Simulation summary

compound & space group & case & theory & remark & electron affinity χ [eV] \\
\hline
SnGe3S2Se6 & - & sheet & r²SCAN & doubtful & 5.6 \\
GaAlN2 & P3m1 & (11-20) surface, 9.5 Å film & RPBE & - & 3.4 \\